Simulation summary

According to DFT (r2SCAN), an O atom (bonded to 3 Ga; 3.58 Å from the defect) at interstitial H (charge +1; as a hydroxyl; nearest metals Ga at 2.3 Å, In at 2.6 Å, In at 2.7 Å, In at 2.9 Å and In at 2.9 Å) in amorphous In-Ga-Zn oxide (In:Ga:Zn = 2:3:1) (remark: such values missed their lab check; a learned potential made the glass) has a quadrupole coupling C_Q of ¹⁷O of 5.37 MHz and a field-gradient asymmetry η of 0.29.
At the DFT (r2SCAN) level, an O atom (bonded to 2 In and 1 Ga; 3.06 Å from the defect) at an O vacancy (charge 0; the missing O was bonded to 4 In; nearest metals In at 1.7 Å, In at 2.1 Å, In at 2.1 Å, In at 2.3 Å and Ga at 3.3 Å) in amorphous In-Ga-Zn oxide (In:Ga:Zn = 3:2:1) (remark: such values missed their lab check; a learned potential made the glass) shows a quadrupole coupling C_Q of ¹⁷O of 4.84 MHz and a field-gradient asymmetry η of 0.38.
At the r2SCAN with semicore states level, an O atom (bonded to 2 Ga at 1.80 Å) in In-Ga-O in the amorphous phase (In:Ga at. ratio 1:5) (pristine structure from quench run 8) (remark: such values missed their lab check; a learned potential made the glass) shows a quadrupole coupling C_Q of ¹⁷O of -6.25 MHz.
At the LAK on r2SCAN geometries level, an O atom (bonded to 4 Zn at 1.92 to 1.99 Å) in In-Zn-O in the amorphous phase (In:Zn at. ratio 1:2) (pristine structure from quench run 5) (remark: such values missed their lab check; a learned potential made the glass) shows a quadrupole coupling C_Q of ¹⁷O of -2.33 MHz.
According to LAK on r2SCAN geometries, an O atom (bonded to 1 In and 3 Zn; 3.06 Å from the defect) at interstitial H (charge -1; as H on metal; nearest metals Zn at 1.6 Å, Zn at 1.8 Å, Zn at 2.9 Å, In at 2.9 Å and In at 3.1 Å) in In-Zn-O in the amorphous phase (In:Zn at. ratio 2:1) (remark: such values missed their lab check; a learned potential made the glass; usually not the lowest form at this charge; the sign means little, as η is near 1) has a quadrupole coupling C_Q of ¹⁷O of -2.39 MHz.
According to DFT (r2SCAN), an O atom (bonded to 2 Ga and 1 Zn; 2.47 Å from the defect) at an O vacancy holding two H (charge 0; as two H on metals; the missing O was bonded to 2 Ga and 1 Zn; nearest metals Ga at 1.8 Å, Ga at 1.9 Å, Zn at 2.4 Å, Zn at 2.6 Å and Ga at 3.4 Å) in Ga-Zn-O in the amorphous phase (Ga:Zn at. ratio 1:1) (remark: such values missed their lab check; a learned potential made the glass; includes a lasting rearrangement of the glass) has a quadrupole coupling C_Q of ¹⁷O of 4.23 MHz and a field-gradient asymmetry η of 0.45.
At the HSE06 on r2SCAN geometries level, an O atom (bonded to 2 In and 1 Ga; 3.66 Å from the defect) at an O vacancy (charge +2; the missing O was bonded to 2 In and 1 Ga; nearest metals Ga at 2.1 Å, In at 2.2 Å, In at 2.3 Å, In at 3.1 Å and Zn at 3.4 Å) in amorphous In-Ga-Zn oxide (In:Ga:Zn = 3:1:1) (remark: such values missed their lab check; a learned potential made the glass) shows a quadrupole coupling C_Q of ¹⁷O of 6.49 MHz.
At the DFT (r2SCAN) level, an O atom (bonded to 2 Ga and 1 Zn; 3.59 Å from the defect) at interstitial H (charge +1; as a hydroxyl; nearest metals Ga at 2.5 Å, Ga at 2.6 Å, Ga at 2.6 Å, Ga at 2.7 Å and Ga at 3.3 Å) in amorphous Ga-Zn oxide (Ga:Zn = 5:1) (remark: such values missed their lab check; a learned potential made the glass; includes a lasting rearrangement of the glass) shows a quadrupole coupling C_Q of ¹⁷O of 5.57 MHz and a field-gradient asymmetry η of 0.30.
According to LAK on r2SCAN geometries, an O atom (bonded to 3 In and 1 Ga at 1.90 to 2.42 Å) in In-Ga-O in the amorphous phase (In:Ga at. ratio 2:1) (pristine structure from quench run 5) (remark: such values missed their lab check; a learned potential made the glass) has a quadrupole coupling C_Q of ¹⁷O of -3.27 MHz.
According to LAK on r2SCAN geometries, an O atom (bonded to 1 In and 3 Zn; 3.49 Å from the defect) at interstitial H (charge -1; as a hydroxyl; nearest metals Zn at 2.4 Å, Zn at 2.4 Å, Zn at 2.7 Å, Zn at 2.7 Å and Zn at 3.0 Å) in In-Zn-O in the amorphous phase (In:Zn at. ratio 1:5) (remark: such values missed their lab check; a learned potential made the glass; it may ionize in a larger cell; metals trap two of the electrons, and in HSE06 such forms are almost never as stable as charge +1; includes a lasting rearrangement of the glass) has a quadrupole coupling C_Q of ¹⁷O of -2.40 MHz.
According to HSE06 on r2SCAN geometries, an O atom (bonded to 1 In and 3 Ga; to 1 In and 2 Ga without the defect; 2.36 Å from the defect) at an O vacancy (charge +2; the missing O was bonded to 3 In and 1 Ga; nearest metals In at 2.4 Å, In at 2.5 Å, In at 2.5 Å, Ga at 2.5 Å and Ga at 3.2 Å) in amorphous InGaZnO_x (In/Ga/Zn molar ratio 1/4/1) (remark: such values missed their lab check; a learned potential made the glass; includes a lasting rearrangement of the glass) has a quadrupole coupling C_Q of ¹⁷O of 2.32 MHz.
At the DFT (r2SCAN) level, an O atom (of a hydroxyl; neighbours Ga at 1.86 Å (which has 4 O), Ga at 1.88 Å (5 O); H at 0.994 Å; 0.99 Å from the defect) at interstitial H (charge +1; as a hydroxyl; nearest metals Ga at 2.5 Å, Ga at 2.6 Å, Ga at 2.8 Å, Ga at 2.9 Å and In at 3.1 Å) in In-Ga-O in the amorphous phase (In:Ga at. ratio 1:2) (remark: such values missed their lab check; a learned potential made the glass; includes a lasting rearrangement of the glass) shows a quadrupole coupling C_Q of ¹⁷O of 6.54 MHz and a field-gradient asymmetry η of 0.64.
According to LAK on r2SCAN geometries, an O atom (bonded to 1 Ga and 2 Zn; 2.94 Å from the defect) at interstitial H (charge -1; as H on metal; nearest metals Ga at 1.6 Å, Zn at 1.9 Å, Zn at 3.1 Å, In at 3.2 Å and In at 3.3 Å) in amorphous InGaZnO_x (In/Ga/Zn molar ratio 2/1/3) (remark: such values missed their lab check; a learned potential made the glass; usually not the lowest form at this charge; includes a lasting rearrangement of the glass) has a quadrupole coupling C_Q of ¹⁷O of 3.34 MHz.
According to HSE06 on r2SCAN geometries, an O atom (neighbours Ga at 1.87 Å (which has 4 O), Ga at 1.93 Å (5 O), Zn at 1.94 Å (4 O); 2.36 Å from the defect) at interstitial H (charge -1; as H on metal; nearest metals Ga at 1.5 Å, Zn at 2.2 Å, Ga at 2.7 Å, Ga at 3.2 Å and Zn at 3.7 Å) in amorphous Ga-Zn oxide (Ga:Zn = 2:1) (remark: such values missed their lab check; a learned potential made the glass; usually not the lowest form at this charge) has a quadrupole coupling C_Q of ¹⁷O of 3.53 MHz and a field-gradient asymmetry η of 0.38.
According to LAK on r2SCAN geometries, an O atom (bonded to 2 Ga and 1 Zn at 1.86 to 1.99 Å) in amorphous In-Ga-Zn oxide (In:Ga:Zn = 1:3:2) (defect-free, quenched sample 6) (remark: such values missed their lab check; a learned potential made the glass) has a quadrupole coupling C_Q of ¹⁷O of 4.54 MHz.
At the LAK on r2SCAN geometries level, an O atom (bonded to 2 In and 1 Ga; 3.26 Å from the defect) at an O vacancy (charge +2; the missing O was bonded to 2 In and 1 Ga; nearest metals Ga at 2.0 Å, In at 2.5 Å, In at 3.0 Å, In at 3.2 Å and Ga at 3.4 Å) in In-Ga-O in the amorphous phase (In:Ga at. ratio 3:1) (remark: such values missed their lab check; a learned potential made the glass; includes a lasting rearrangement of the glass) shows a quadrupole coupling C_Q of ¹⁷O of 4.93 MHz.